## CrPt6In (space group P4/mmm), Pb substituting for In, 1 in 4
r²SCAN results
length of lattice vector a: 3.965 Å
unit-cell edge length c: 7.951 Å
doped-site bond distance d_avg, averaged over the 12 nearest neighbours: 2.875 Å
relative variation of the volume per atom: 0.832 %

## yttrium scandium indium nitride (YScIn2N4) (space group C2/m)
r²SCAN results
length of lattice vector a: 21.50 Å
lattice constant b: 3.327 Å
unit-cell edge length c: 5.768 Å

## strontium nickel germanide (SrNiGe3) (space group I4mm)
r²SCAN results
length of lattice vector a: 4.363 Å
unit-cell edge length c: 9.976 Å

## Th3N4 (space group R-3m), P substituting for N (3-fold site), 3.57% P
HSE results
length of lattice vector a: 3.876 Å
unit-cell edge length c: 27.69 Å
doped-site bond distance d_avg, averaged over the 3 nearest neighbours: 2.828 Å
relative variation of the volume per atom: 2.164 %

## hafnium aluminum phosphide (Hf4AlP) (space group P4/mcc), Y substituting for Hf, on 1 of 16 sublattice sites
r²SCAN results
length of lattice vector a: 6.578 Å
unit-cell edge length c: 5.314 Å
doped-site bond distance d_avg, averaged over the 5 nearest neighbours: 2.888 Å
relative variation of the volume per atom: 1.746 %

## intermetallic Mn6Co5Pt (space group Immm)
GGA-PBEsol results
length of lattice vector a: 4.043 Å
lattice constant b: 5.738 Å
unit-cell edge length c: 12.11 Å

## W3ReS2Se6 (space group Pm)
r2SCAN+D3(BJ) results
length of lattice vector a: 5.658 Å
lattice constant b: 3.240 Å
unit-cell edge length c: 12.94 Å

## cadmium mercury sulfide (CdHg2S3) (space group Cc)
r²SCAN results
length of lattice vector a: 7.236 Å
lattice constant b: 12.54 Å
unit-cell edge length c: 7.243 Å

## Y2AuZn (space group P4/mmm), Cd substituting for Au, 1 in 8
r²SCAN results
length of lattice vector a: 3.599 Å
unit-cell edge length c: 7.084 Å
doped-site bond distance d_avg, averaged over the 8 nearest neighbours: 3.170 Å
relative variation of the volume per atom: 0.766 %

## intermetallic CoNiAl6 (space group P-6m2)
r²SCAN results
length of lattice vector a: 4.133 Å
unit-cell edge length c: 7.506 Å

## intermetallic Nb2Ir2In (space group P4/mbm), Ge substituting for In, on 1 of 6 sublattice sites
r²SCAN results
length of lattice vector a: 7.700 Å
unit-cell edge length c: 2.931 Å
doped-site bond distance d_avg, averaged over the 14 nearest neighbours: 3.120 Å
relative variation of the volume per atom: -0.472 %

## Y4PdAg2Ga (space group R-3m)
r²SCAN results
length of lattice vector a: 5.060 Å
unit-cell edge length c: 24.83 Å
ρ_calc: 6.764 g/cm³
average distance from each atom to its closest neighbor: 3.065 Å
shortest interatomic distance d_min: 3.041 Å

## rubidium lithium cadmium sulfide (RbLiCdS2) (space group I-4m2), Be substituting for Li, on 1 of 5 sublattice sites
r²SCAN results
length of lattice vector a: 4.245 Å
unit-cell edge length c: 13.91 Å
doped-site bond distance d_avg, averaged over the 4 nearest neighbours: 2.221 Å
relative variation of the volume per atom: 2.766 %

## intermetallic SrZrCu10 (space group Pmmm)
r²SCAN results
length of lattice vector a: 4.012 Å
lattice constant b: 5.032 Å
unit-cell edge length c: 8.695 Å

## rhombohedral MoB2, Mg substituting for Mo, on 1 of 8 sublattice sites
r²SCAN results
length of lattice vector a: 3.014 Å
unit-cell edge length c: 21.00 Å
doped-site bond distance d_avg, averaged over the 10 nearest neighbours: 2.373 Å
relative variation of the volume per atom: 0.621 %

## GeS2 (space group I-42d), Ir substituting for Ge, 25% Ir-doped
r²SCAN results
length of lattice vector a: 5.873 Å
unit-cell edge length c: 8.472 Å
doped-site bond distance d_avg, averaged over the 4 nearest neighbours: 2.224 Å
relative variation of the volume per atom: 0.496 %